First-principles data

the gas-phase reaction P(OH)2 → P(OH) + OH / PBE0-D3(BJ) / d(P-O) to the leaving ligand in the reactant: 1.652 Å / Σ(Wiberg-Mayer bond orders) to the leaving ligand: 0.92 / relaxed force constant of the bond that breaks: 416 N/m / atoms-in-molecules (AIM) charge on the leaving ligand in the reactant: -0.75 e / D_e to unrelaxed fragments: 402 kJ mol⁻¹